Within r2SCAN+D4, Sb2TeSe2 (space group R-3m) is found to have a density of 6.02 g/cm³ and an energy above competing phases of 48 meV/atom.